Computed values

- diamond-cubic Ge, S_Ge-V_Ge, at the measured lattice, charge -1, spin 1/2, about Cs symmetry, nucleus: Ge with 4 Ge at 2.45 to 2.46 Å, 4.33 Å from the atom with the most spin, mean of 2 alike: r2SCAN on HSE06 geometries (remark: probably depends on the cell's size; sensitive to the k-mesh; the isotropic part lacks core polarization) isotropic ⁷³Ge hyperfine coupling a -4.36 MHz, axial ⁷³Ge hyperfine coupling b (A∥ = a + 2b) -1.03 MHz